LaTaN2O in Pmc21, Zr substituting for La (8-fold site), 1 in 8
functional: r2SCAN
ΔE_sub: 1.54 eV

ordered Hg0.5Zn0.5Se in I-42d, tetragonal, substitutional Ag impurity at the Zn site, 1 in 8
functional: PBEsol
ΔE_sub: 1.70 eV